Computed values

* MgZnSn2O6 (Cm): DFT-PBE atomic volume 12.8 Å³ per atom